Calculated properties

With r2SCAN on HSE06 geometries, we obtain for Si_{In}-Vac_{P} in InP (indium phosphide) (charge +1, spin 1/2, about Cs symmetry, nucleus: In with 3 P at 2.59 to 2.67 Å and 1 In at 3.22 Å, 4.13 Å from the atom with the most spin, mean of 2 alike) (remark: the isotropic part lacks core polarization; in a test radical the isotropic part was over 25% off the all-electron value) an isotropic ¹¹⁵In hyperfine coupling a of 247 MHz and an axial ¹¹⁵In hyperfine coupling b (A∥ = a + 2b) of 7.89 MHz.

Calculations on Mg_{In}-Si_{In} in cubic indium oxide (charge +1, spin 1/2, on the In site with 6 O at a mean 2.18 Å and the In site with 6 O at a mean 2.19 Å, about C1 symmetry, nucleus: In with 6 O at 2.13 to 2.23 Å, 4.76 Å from the atom with the most spin) with DD-PBE0 on HSE06 geometries (remark: a lower, rearranged state exists; the isotropic part lacks core polarization) yield an isotropic ¹¹⁵In hyperfine coupling a of -14.7 MHz and an axial ¹¹⁵In hyperfine coupling b (A∥ = a + 2b) of 1.27 MHz.